- indium nitride (InN) (P63mc, #186), WZ, [10-10] tension, other σ_ij = 0: DFT (r2SCAN) (remark: this method missed its lab check) ideal tensile strength (first maximum of the true stress) 23.6 GPa, σ_ideal/E 0.149
- interstitial O at the (11-21)[1-100] symmetric tilt grain boundary in hcp Ti, coverage of 1 O per 0.25 nm² of grain boundary, strained in tension perpendicular to the boundary at 0 K without Poisson contraction, 36-site bicrystal supercell with a smallest lateral dimension of 5.1 Å and boundaries separated by 13 Å: RPBE (remark: not checked against measurements; a lower structure of the boundary may exist; the cell's two boundaries interact; the boundary hardly binds this guest, so it's unlikely to reach this coverage; a rearranged structure's, as it gave way in part first, so it may depend much on the loading steps; usually a few % past an instability) theoretical strength σ_th (maximum normal stress in tension) 15.6 GPa
- P substituting for Cu at the Σ5 (210)[001] symmetric tilt grain boundary in fcc Cu, one P atom per 0.14 nm² of boundary, pulled along its normal at 0 K with the lateral lattice held, 30-site bicrystal 3.6 Å across at its narrowest with boundaries 12 Å apart: DFT (r2SCAN) (remark: not checked against measurements; usually a few % past an instability) theoretical strength σ_th (maximum normal stress in tension) 13.5 GPa
- potassium tantalate (KTaO3) (Pm-3m, #221), cubic perovskite, ideal tensile test along [100], cell free to relax under zero stress in the other components: DFT (PBEsol) (remark: the same calculation in r2SCAN missed its lab check; in r2SCAN an instability sets in before the peak) ideal tensile strength (first maximum of the true stress) 32.5 GPa
- defect-free bcc Mo, ideal tension perpendicular to (332), 0 K, in-plane lattice held, zero shear strain, minimum-size cell with no slip freedom: RPBE (remark: not checked against measurements) theoretical strength σ_th (maximum normal stress in tension) 40.8 GPa
- Pt (Fm-3m), in tension along [111], other stresses relaxed: DFT (r2SCAN) (remark: this method missed its lab check; a lower, probably false magnetic state was set aside; sensitive to the electronic smearing; in r2SCAN an instability sets in before the peak) ideal tensile strength (first maximum of the true stress) 22.8 GPa, σ_ideal/E 0.157
- silica (SiO2) (P42/mnm, #136), rutile-type structure, uniaxial tension along [001], other stresses relaxed: DFT (r2SCAN) (remark: this method missed its lab check; in r2SCAN an instability sets in before the peak) ideal tensile strength (first maximum of the true stress) 66.7 GPa, σ_ideal/E 0.103